compound & space group & functional & computed energy band gap [eV] \\
\hline
CsRb$_2$YI$_6$ & R3, rhombohedral & LDA & 3.46 \\